DFT results

Q: What does transition-state theory on r²SCAN+rVV10 give for the reaction MoOCl3* + H2 → MoHOCl2* + HCl on methylated amorphous SiO2 (a model of SiOCH), with 2.8 Si-CH3 and 1.4 OH per nm², carrying the product of O-H* + MoOCl4 → O-MoOCl3* + HCl (1.45 nm² cell, gas at 10 Pa) (remark: not checked against measurements; one patch of a glass that a learned potential made; the reference surface relaxed to a lower form; the slab may have a lower form)?
A: The Arrhenius activation energy for reaction from the adsorbed state (250 °C) is 1.16 eV, the log10(A / s⁻¹) for the reaction from the adsorbed state at 250 °C is 9.9, the log10 k_fwd (k_fwd in s⁻¹, adsorbed reactant) at 250 °C is -1.3, the log10(k_−1/s⁻¹) for the reverse step at 250 °C is 6.9, the Arrhenius activation energy for product desorption into the gas phase at 250 °C is 0.15 eV and the log10 of the attempt frequency for desorption of the volatile product in s⁻¹ at 250 °C is 14.2.

Task: estimate the transition-state theory on r²SCAN+rVV10 result for the reaction O-H* + HfCp(NMe2)3 → O-Hf(C5H5)(NMe2)2* + HNMe2 (HfCp(NMe2)3 = (cyclopentadienyl)tris(dimethylamido)hafnium) at a full inhibitor layer of trichloro(propyl)silane (bound by Si(nPr)Cl3 + H* → SiC3H7Cl2* + HCl; 2.5 per nm²), less one molecule per cell, on OH-terminated amorphous HfO2 (6.7 OH nm⁻²) (1.19 nm² cell, gas at 10 Pa) (remark: not checked against measurements; a surface atom is drawn up, over an unknown barrier; from a constrained structure, not a true saddle; one patch of a glass that a learned potential made; the top may be a constrained point on the way into the layer; with estimated vibrations).
Answer: Arrhenius activation energy for reaction from the adsorbed state (250 °C) 1.45 eV, log10(A / s⁻¹) for the reaction from the adsorbed state at 250 °C 8.1, log10 k_fwd (k_fwd in s⁻¹, adsorbed reactant) at 250 °C -5.9, log10(k_−1/s⁻¹) for the reverse step at 250 °C 5.6 and log10 of the reaction probability per impingement at T = 250 °C -15.7

Q: What does transition-state theory on rev-vdW-DF2//r²SCAN+rVV10 give for the reaction Hf(OtBu)4 → C16H35HfO4* + H* (by C-H scission; Hf(OtBu)4 = tetrakis(tert-butoxo)hafnium) at a full inhibitor layer of bis(dimethylamino)dimethylsilane (bound by SiMe2(NMe2)2 → SiC6H17N2* + ½ H2; 1.9 per nm²), less one molecule per cell, on clean (0001) surface of ruthenium (1.57 nm² cell, gas at 10 Pa) (remark: not checked against measurements; with estimated vibrations)?
A: The Arrhenius activation energy for reaction from the adsorbed state (250 °C) is 0.56 eV, the log10 k_fwd (k_fwd in s⁻¹, adsorbed reactant) at 250 °C is 6.0, the log10(k_−1/s⁻¹) for the reverse step at 250 °C is 6.3 and the log10 of the reaction probability per impingement at T = 250 °C is -4.4.

Task: estimate the transition-state theory on optB88-vdW//r²SCAN+rVV10 result for the reaction HfCp(NMe2)3 → C11H22HfN3* + H* (by C-H scission; HfCp(NMe2)3 = (cyclopentadienyl)tris(dimethylamido)hafnium) at a full inhibitor layer of butyl(dimethylamino)dimethylsilane (bound by SiMe2(nBu)(NMe2) → SiC8H20N* + ½ H2; 2.0 per nm²), less one molecule per cell, on bare W(110) (1.48 nm² cell, gas at 10 Pa) (remark: not checked against measurements; from a constrained structure, not a true saddle; the top may be a constrained point on the way into the layer; with estimated vibrations).
Answer: Arrhenius activation energy for reaction from the adsorbed state (250 °C) 0.27 eV, log10 k_fwd (k_fwd in s⁻¹, adsorbed reactant) at 250 °C 9.5, log10(k_−1/s⁻¹) for the reverse step at 250 °C 5.7 and log10 of the reaction probability per impingement at T = 250 °C -2.3

Q: What does transition-state theory on r²SCAN+rVV10 give for the reaction [CH3S]* + Ru(EtCp)2 → EtCp* + [CH3S]Ru(EtCp) (Ru(EtCp)2 = bis(ethylcyclopentadienyl)ruthenium) at a full inhibitor layer of methanethiol (bound by MeSH → CH3S* + ½ H2; 6.2 per nm²) on bare TiN(100) (1.78 nm² cell, gas at 10 Pa) (remark: not checked against measurements; from a constrained structure, not a true saddle; with estimated vibrations)?
A: The Arrhenius activation energy for reaction from the adsorbed state (250 °C) is 6.05 eV, the log10(A / s⁻¹) for the reaction from the adsorbed state at 250 °C is 13.5, the log10 k_fwd (k_fwd in s⁻¹, adsorbed reactant) at 250 °C is -44.8 and the log10 of the reaction probability per impingement at T = 250 °C is -56.8.

Task: estimate the transition-state theory on optB88-vdW//r²SCAN+rVV10 result for the reaction O-H* + WCl5 → O-WCl4* + HCl at a full inhibitor layer of (dimethylamino)trimethylsilane (bound by SiMe3(NMe2) + H* → SiC3H9* + C2H7N; 2.7 per nm²), less one molecule per cell, on OH-terminated amorphous Al2O3 (7.2 OH nm⁻²) (1.11 nm² cell, gas at 10 Pa) (remark: not checked against measurements; an unconfirmed saddle; one patch of a glass that a learned potential made; the slab has a lower form; with estimated vibrations).
Answer: Arrhenius activation energy for reaction from the adsorbed state (400 °C) 0.16 eV, log10 k_fwd (k_fwd in s⁻¹, adsorbed reactant) at 400 °C 12.7, log10(k_−1/s⁻¹) for the reverse step at 400 °C 9.2 and log10 of the reaction probability per impingement at T = 400 °C 0.0

Q: What does transition-state theory on optB88-vdW//r²SCAN+rVV10 give for the reaction MoO2Br* + H2 → MoHO2* + HBr on surface product of MoO2Br2 + N-H* → N-MoO2Br* + HBr on a-Si3N4 with 4.3 NH2 and 4.3 NH sites per square nanometer (1.16 nm² cell, gas at 10 Pa) (remark: not checked against measurements; its edge-sharing tetrahedra may be unusually reactive; one patch of a glass that a learned potential made; the precursor's own reaction is doubtful; the slab has a lower form)?
A: The Arrhenius activation energy for reaction from the adsorbed state (250 °C) is 1.25 eV, the log10 k_fwd (k_fwd in s⁻¹, adsorbed reactant) at 250 °C is -2.1 and the log10 of the reaction probability per impingement at T = 250 °C is -14.6.

Q: What does transition-state theory on optB88-vdW//r²SCAN+rVV10 give for the reaction [C6H6N]* + Ru(tmm)(CO)3 → [C6H6N]Ru(tmm)(CO)2* + CO (Ru(tmm)(CO)3 = tricarbonyl(trimethylenemethane)ruthenium) at a full inhibitor layer of aniline (bound by aniline + OH* → C6H6N* + H2O; 2.3 per nm²) on hydroxylated m-ZrO2(-111) with 4.5 bridging OH/nm² (1.33 nm² cell, gas at 10 Pa) (remark: not checked against measurements; an unconfirmed saddle; with estimated vibrations)?
A: The Arrhenius activation energy for reaction from the adsorbed state (250 °C) is 1.97 eV, the log10 k_fwd (k_fwd in s⁻¹, adsorbed reactant) at 250 °C is -5.9, the log10(k_−1/s⁻¹) for the reverse step at 250 °C is 9.5 and the log10 of the reaction probability per impingement at T = 250 °C is -14.1.